## (20-21)-oriented D019 Mg3Al surface
DFT-r2SCAN results
surface energy: 0.73 J/m^2

## CoTaTe2 (P21/c)
r2SCAN+rVV10 results
compression modulus: 41 GPa

## SnMo6Se8 (R-3)
DFT-r2SCAN results
formation energy: -0.57 eV/atom

## HfZr3Se6 (C2/m), (10-1) surface
DFT-r2SCAN results
surface energy: 0.43 J/m^2

## SrPt2B (P6222)
DFT-r2SCAN results
magnetic moment per atom: 0.00 μ_B/atom

## Ti3Be2Si3 (Cmcm)
DFT-r2SCAN results
D_calc: 3.95 g/cm3
energy relative to competing phases: 26 meV atom⁻¹
cohesive energy per atom: 5.07 eV/atom
total density of states (TDOS) at E_F: 0.29 per eV per atom

## Zr5TcZn4 (P4/mmm)
DFT-r2SCAN results
D_calc: 7.41 g/cm3
energy relative to competing phases: -2 meV atom⁻¹
cohesive energy per atom: 4.43 eV/atom
total density of states (TDOS) at E_F: 0.33 per eV per atom

## Li6MgNi7O16 (P-1)
DFT-r2SCAN results
remark: the magnetic order is undecided
magnetic moment per atom: 0.00 μ_B/atom

## Cd2Si2Sb3P (C2), (310) surface
DFT-r2SCAN results
remark: may be polar
surface energy: 0.57 J/m^2

## Cr3MoO6 (R3)
r2SCAN+U+rVV10 results
atomic volume: 10.2 A^3/atom

## Ca2Hf3O8 (C2/m)
DFT-HSE06 results
formation energy: -3.46 eV/atom

## paracostibite CoSbS
r2SCAN+rVV10 results
D_calc: 7.09 g/cm3
energy relative to competing phases: -28 meV atom⁻¹
cohesive energy per atom: 4.03 eV/atom
observed: density 6.97 g/cm³ (paracostibite, calculated from X-ray cell)

## Ti3Ni4As4 (Pm)
r2SCAN+DMFT at 600 K with a fixed double counting, paramagnetic results
energy gap from paramagnetic DMFT: 0.0 eV
effective mass enhancement from dynamical mean-field theory: 1.22
instantaneous on-site magnetic moment m_inst (DMFT): 1.581 Bohr magnetons
DMFT local moment m_loc on long timescales: 0.09 Bohr magnetons

## HfTi2N2 (R-3m)
PBEsol+DMFT at 600 K with a fixed double counting results
smaller of the magnetic-ion shares of the valence and conduction band edge states in DMFT, taken as 0 when no gap exists or a wide band sets it: 0.00 %

## Fe7Ti5O18 (P1)
r2SCAN+U results
calculated lowest direct bandgap: 0.93 eV

## InSe3 (P1)
r2SCAN+rVV10 results
formation energy: -0.36 eV/atom

## La2Ni3As4 (P-4m2)
DFT-r2SCAN results
atomic volume: 18.6 A^3/atom

## CsAlS2 (I4/mcm)
DFT-r2SCAN results
modulus of elasticity in shear: 12 GPa
elastic modulus: 32 GPa

## LiSrSb (Pnma)
r2SCAN+rVV10 results
modulus of elasticity in shear: 29 GPa
elastic modulus: 70 GPa

## (11-2)-oriented Cu2CdSiSeS3 surface (Cm)
DFT-r2SCAN results
surface energy: 0.53 J/m^2

## Ca5P8 (C2/m)
DFT-HSE06 results
calculated E_g: 1.88 eV

## PtIn6Ga2O8 (Fm-3m)
DFT-HSE06 results
calculated E_g: 1.59 eV

## NaMgAs (P4/nmm)
derived from the RPA on a second structure type (on r2SCAN's orbitals) results
abs(E_RPA − E_RPA(half-Heusler)): 93 meV atom⁻¹

## alpha'-Sr2SiO4 (Pnma), (001) surface
DFT-r2SCAN results
IP: 4.47 eV